BaSr₃In₃ (R3̄m) was studied in DFT (r2SCAN), where its mean Bader charge on barium atoms equals 1.02 e, its mean Bader charge on strontium atoms equals 1.26 e and its mean Bader charge on indium atoms equals -1.60 e.